Simulation summary

compound & space group & method & hyperbolic bandwidth [eV] & C*ab & CIELAB L* & redness (a*) & b* (yellowness/blueness) & minimum plasma frequency over polarization directions [eV] \\
\hline
Pd3Pt5P & #63 & r2SCAN & 0.00 & 4 & 85 & 1 & 4 & 3.10 \\
BaAlSn & #187 & r2SCAN & 0.16 & 7 & 71 & 0.00 & 7 & 2.33 \\
CaY3Pd4 & #229 & r2SCAN & 0.00 & 19 & 78 & 5 & 18 & 5.98 \\
LiNiSb & #166 & r2SCAN & 0.03 & 11 & 78 & -2 & 11 & 3.73 \\
H-phase Ti2CS & - & r2SCAN+rVV10 & 0.00 & 12 & 73 & 1 & 12 & 2.48 \\
NbPd3In2 & #123 & r2SCAN & 0.00 & 4 & 75 & -4 & -1 & 5.38 \\
CaPtSi & #14 & r2SCAN & 0.00 & 3 & 76 & 3 & 2 & 2.04 \\
Zr3CdC & #63 & r2SCAN+rVV10 & 0.00 & 10 & 73 & 6 & 8 & 2.11 \\
Pd4ZnAl3 & P4/mmm & r2SCAN & 0.00 & 43 & 83 & 5 & 43 & 7.36 \\
Li2Cd2In & R-3m & r2SCAN & 0.00 & 2 & 84 & 1 & -2 & 5.01 \\
SrBi5 & #123 & r2SCAN & 0.00 & 2 & 91 & -1 & 2 & 5.63 \\
YAgSn & P63mc & r2SCAN & 0.00 & 8 & 79 & 0.00 & 8 & 1.25 \\
CaZn4Ga2Ge2 & #123 & r2SCAN & 0.00 & 1 & 85 & 1 & -1 & 5.39 \\
BaPtAs & #187 & r2SCAN & 0.52 & 17 & 76 & 0.00 & 17 & 1.33 \\
SrAl6Si4 & R-3c & r2SCAN & 0.00 & 1 & 92 & -1 & 1 & 4.05 \\
Ca3MgHg4 & #229 & r2SCAN & 0.00 & 3 & 88 & -1 & 3 & 6.60 \\